DFT results

Within HSE06@PBE, alpha-sodium disulfide in P-62m (uniaxial strain ε = -2% along [1-100]) is found to have a calculated lowest direct bandgap of 2.690 eV.